{"compound": "Sc6MgCu5", "space_group": "Cmmm", "method": "r2SCAN meta-GGA", "N(EF) [per eV per atom]": 0.67}